formula; system; functional; remark; migration barrier of the Al_Cu–V_Cu complex in the [-101] direction [eV]; migration barrier of the Al_Cu–V_Cu complex in the [1-21] direction [eV]
Al diffusion along the coincidence interface of Cu(111) with two sheets of 2H-MoS2; 19:12 surface unit cells, twist angle 6.6°, in-plane strain in MoS2 of -0.2% and -0.2%; rev-vdW-DF2; "the same calculation in r2SCAN missed its lab check; an idealized interface"; 1.05; 1.05